{"formula": "cadmium germanium diphosphide chalcopyrite", "xc": "ensemble Monte Carlo (on r2SCAN's valleys corrected by HSE06)", "mean velocity of electrons over their first 50 nm at 100 kV/cm [10⁷ cm/s]": 2.09, "drift velocity of electrons at 100 kV/cm [10⁷ cm/s]": 0.59}
{"formula": "FeZn", "sg": "P4/mmm", "xc": "PBEsol", "mean spin polarisation of a current that phonons alone scatter [%]": 66, "largest spin polarisation along any direction of a current that phonons alone scatter [%]": 84, "size of the mean spin polarisation of a current that phonons alone scatter [%]": 66, "phonon-limited resistivity at 300 K along the best direction [μΩ cm]": 3.61}